Calculated properties

compound; symmetry; system; theory; remark; theoretical direct band gap [eV]
cubic PbTiO₃; -; 2.5 GPa; DFT-HSE06; -; 2.761
antifluorite Rb₂S; Fm3̄m; -; GW (G₀W₀@PBEsol); -; 4.010
trigonal ordered Sn₀.₂₅Si₀.₇₅O₂; P3; -; DFT-HSE06; -; 5.437
half-Heusler ScNiSb; -; -; DFT-PBEsol; -; 1.266
β-Sb₂Te₃; C2/m; -; r2SCAN+D3(BJ); doubtful: the gap is so narrow that the bands may be crossed or inverted; 0.430
trigonal BAlP₂; P3m1; -; PBE0@PBE; -; 2.777
tetragonal ordered Hg₀.₇₅Zn₀.₂₅Te; P4̄m2; +2.4% equibiaxial strain in (001); DFT-r2SCAN; doubtful: the gap is so narrow that the bands may be crossed or inverted; 0.031
ScGa2Al3N6; P3m1; -; DFT (LDA); -; 2.939
trigonal Cd₃Zn₃S₅Se; P3m1; under uniaxial strain of +2% in the [112̄0] direction; DFT (LDA); -; 0.983
rhombohedral Tl₆TeO₆; R3̄; under uniaxial strain of +1.5% in the [11̄00] direction; HSE06@PBE; -; 2.410